First-principles data

Formula & Space group & System & Method & Mass-weighted lattice relaxation ΔQ between the -1 and -2 charge states [amu^½ Å] & Peak atomic displacement for the -1/-2 charge-state pair [angstrom] \\
\hline
monoclinic HfO$_2$ & P2$_1$/c & Mn dopant on a Hf site, spin magnetic moments of 4 and 5 μB in charge states -1 and -2, respectively & r2SCAN meta-GGA & 2.72 & 0.24 \\